First-principles data

According to HISS, V_O + H near the interface of a-HfO2 on a-InGaZnO4 (0.8 Å from interface 1 on the amorphous InGaZnO4 side) (remark: one site in one model; a nearby site is lower; a lower state of another sort isn't counted; includes a wider rearrangement of the stack; a lower structure may be missing; the passivant doesn't stay bonded at the defect; not checked against measurements) has a passivation reaction energy (negative if exothermic) exchanging atoms with H2 molecules (Fermi level at mid-gap of amorphous InGaZnO4) of -2.48 eV.
At the HSE06 level, In on Si's site with added H near the interface of Si4O5N2 on Si(001) (3.4 Å into the Si from interface 1) (remark: one site in one model; not checked against measurements) shows a passivation reaction energy (negative if exothermic) exchanging atoms with H2 molecules (Fermi level at mid-gap of Si) of 0.10 eV.
According to HSE06, V_O + H near the interface of a-HfO2 on a-Al2O3 (0.9 Å from interface 1 on the amorphous Al2O3 side) (remark: one site in one model; a lower structure may be missing; not checked against measurements) has a passivation reaction energy (negative if exothermic) exchanging atoms with H2 molecules (Fermi level at mid-gap of amorphous HfO2) of -0.44 eV.
According to r2SCAN, an interfacial O-vacancy–2H complex at the Al2O3/GaAs(001) interface with As termination (in amorphous Al2O3, 1.8 Å from interface 1, where the upper (001) face of GaAs, terminated by As, meets Al2O3) (remark: one site in one model; not checked against measurements) has a passivation reaction energy (negative if exothermic) exchanging atoms with H2 molecules (Fermi level at mid-gap of GaAs) of -0.41 eV.
At the HSE06 level, the (V_O + H) complex near the interface of a HfO2/SiO2 stack on a Si(001) substrate (model 2) (2.6 Å into amorphous SiO2 from interface 1, the upper Si(001) face against SiO2) (remark: one site in one model; not checked against measurements) shows a passivation reaction energy (negative if exothermic) exchanging atoms with H2 molecules (Fermi level at mid-gap of Si) of -0.31 eV.
At the r2SCAN level, a complex of one oxygen vacancy and 2 hydrogen atoms near the interface of amorphous SiO2 with the β-Ga2O3(-201) substrate (interface 1, 1.0 Å deep in β-Ga2O3) (remark: one site in one model; the passivant doesn't stay bonded at the defect; its depth differs with its charge; not checked against measurements) shows a passivation reaction energy (negative if exothermic) exchanging atoms with H2 molecules (Fermi level at mid-gap of β-Ga2O3) of -2.47 eV.
According to HSE06+D3(BJ), an O dangling bond (backed by three Hf) with added H near the interface of amorphous HfO2 on monolayer MoS2 (1.5 Å from interface 2 on the amorphous HfO2 side) (remark: one site in one model; a lower structure may be missing; not checked against measurements) has a passivation reaction energy (negative if exothermic) exchanging atoms with H2 molecules (Fermi level at mid-gap of monolayer MoS2) of -2.04 eV.
According to HISS, an O vacancy with 2 H atoms added near the interface between Al2O3 and GaN(0001) (4.8 Å into amorphous Al2O3 from interface 1 (Ga face, (0001), of GaN)) (remark: one site in one model; a lower state of another sort isn't counted; a lower structure may be missing; not checked against measurements) has a passivation reaction energy (negative if exothermic) exchanging atoms with H2 molecules (Fermi level at mid-gap of GaN) of -1.57 eV.
According to HSE06, an O vacancy with added 2 H near the interface of SiO2 on Si(001) (model 3) (0.4 Å from interface 1 on the amorphous SiO2 side) (remark: one site in one model; not checked against measurements) has a passivation reaction energy (negative if exothermic) exchanging atoms with H2 molecules (Fermi level at mid-gap of Si) of -0.42 eV.
At the HSE06 level, an O vacancy with added 2 H near the interface of SiO2 on the polar faces of 4H-SiC (a-SiO2, 0.7 Å from interface 2 with the C-terminated (000-1) face of 4H-SiC) (remark: one site in one model; not checked against measurements) shows a passivation reaction energy (negative if exothermic) exchanging atoms with H2 molecules (Fermi level at mid-gap of 4H-SiC) of -1.94 eV.
According to r2SCAN, an O vacancy with added H near the interface of orthorhombic Hf0.5Zr0.5O2(100) on amorphous SiO2 (0.7 Å into the orthorhombic Hf0.5Zr0.5O2 from interface 1) (remark: one site in one model; the defect moves or rebonds away from this site; the passivant doesn't stay bonded at the defect; includes a wider rearrangement of the stack; its depth differs with its charge; not checked against measurements) has a passivation reaction energy (negative if exothermic) exchanging atoms with H2 molecules (Fermi level at mid-gap of orthorhombic Hf0.5Zr0.5O2) of -0.31 eV.
According to r2SCAN, an O vacancy with added 2 H near the interface of monoclinic HfO2(001) on amorphous SiO2 (2.0 Å into the amorphous SiO2 from interface 1) (remark: one site in one model; not checked against measurements) has a passivation reaction energy (negative if exothermic) exchanging atoms with H2 molecules (Fermi level at mid-gap of monoclinic HfO2) of -0.20 eV.